Calculated properties

Formula  Case  Theory  Intrinsic atomic orbital partial charge on lanthanum [e]  Intrinsic atomic orbital charge on the malonate ligand [e]  IAO charge per coordinated H2O (avg.) [e]  IAO charge on the hydroxide ligand [e]  IAO charge on the most positive H [e]
aqueous [La(C3H2O4)(OH)(H2O)6]  distorted dodecahedral, singlet, ligand bound by 1 carboxyl O; ligand, in any protonation state: malonate  ωB97M-V/SMD//B3LYP-D4 with no outer waters  1.69  -1.53  0.08  -0.61  0.426